formula  symmetry  method  r2SCAN+SOC band gap [eV]
InAlSe2  Cm  r2SCAN with spin–orbit coupling  0.87
BaZnOTe  No. 156  r2SCAN with spin–orbit coupling  2.24
NaAg5F6  No. 12  r2SCAN with spin–orbit coupling  0.33
Cs2NaVO4  P21/m  r2SCAN with spin–orbit coupling  4.37
K3LaTe2O9  No. 194  r2SCAN with spin–orbit coupling  3.63
C14H17NO2  No. 4  r2SCAN with spin–orbit coupling  4.62
La17Al4Si9N33  F-43m  r2SCAN with spin–orbit coupling  2.15
K4ThMo4O16  No. 88  r2SCAN with spin–orbit coupling  4.47
Ba5SeS4  No. 71  r2SCAN with spin–orbit coupling  2.39
YGe2TaO8  I-4m2  r2SCAN with spin–orbit coupling  4.12
C6H5N5  P-1  r2SCAN with spin–orbit coupling  3.89
CsNaLiBr3  No. 63  r2SCAN with spin–orbit coupling  5.15
C11H9NO4  No. 4  r2SCAN with spin–orbit coupling  3.10
C6H9KO8  No. 4  r2SCAN with spin–orbit coupling  5.05
CsRbBe2Br6  C2/c  r2SCAN with spin–orbit coupling  5.09